DFT results

When ordered Ta₀.₅Nb₀.₅Mo (space group No. 12) is calculated with HSE, the formation energy is -0.09 eV/atom.
We ran PET-MAD-S 1.6 (machine-learned potential) on RbHgF (space group No. 129) and found that its formation energy is -1.84 eV/atom.
When CuGePS (space group No. 160) is calculated with SevenNet-0 (machine-learned potential), the formation energy is -0.21 eV/atom.
When La₂GaSn (space group No. 38) is calculated with GGA-PBEsol, the formation energy is -0.72 eV/atom.
When Nb₃Mo₅ (space group No. 65) is calculated with r²SCAN, the formation energy is -0.11 eV/atom.
We ran SevenNet-l3i5 (machine-learned potential) on ordered Cd₀.₆Zn₀.₄S₀.₂Se₀.₈ (space group No. 160) and found that its formation energy is -0.65 eV/atom.
When GaRhF₆ (space group No. 148) is calculated with rev-vdW-DF2, the formation energy is -2.05 eV/atom.
When PdGe (space group P4/nmm) is calculated with MACE-MPA-0 (machine-learned potential), the formation energy is -0.39 eV/atom.
We ran SevenNet-0 (machine-learned potential) on CaPt₆B₂ (space group No. 191) and found that its formation energy is -0.54 eV/atom.
When ordered Al₁.₅Ga₀.₅S₂Se (space group No. 8) is calculated with SevenNet-0 (machine-learned potential), the formation energy is -0.92 eV/atom.
When Li₅AgCu₄ (space group No. 65) is calculated with r²SCAN, the formation energy is -0.02 eV/atom.
When LiY₂AuO₂Te₂ (space group No. 115) is calculated with revTPSS (remark: doubtful: it includes the strain energy of another functional's geometry), the formation energy is -2.04 eV/atom.